DFT results

Formula  Symmetry  Theory  Atomic volume [A^3/atom]
PbTlTeBr  No. 160  rSCAN  36.5